DFT results

r2SCAN+rVV10 run on HgO in P3221, Ta substituting for Hg, 16.7% Ta finished: mean distance between the dopant and its 2 nearest neighbours = 2.061 Å, ΔV_atom/V_atom = -4.965 %
GGA-PBEsol run on FeAs4 in C2/m, (001) surface, 4.6 Å film finished: average nearest-neighbour interatomic distance = 2.306 Å, slab thickness between the outermost nuclei = 3.199 Å, shortest interatomic contact = 2.297 Å
HSE run on GaB4As3PSb in P1 (remark: doubtful) finished: effective mass of electrons = 0.29 m_0
PET-MAD-S 1.6 (machine-learned potential) run on cesium tin fluoride in Pnma, #62 finished: incompressibility = 19 GPa